DFT results

Task: estimate the PET-MAD-S 1.6 (machine-learned potential) result for MgIn2SnAs4 (P1).
Answer: average volume per atom 28.1 Å^3/atom

Task: estimate the MACE-MPA-0 (machine-learned potential) result for MgPb2ZnTe4 (R3m).
Answer: average volume per atom 39.2 Å^3/atom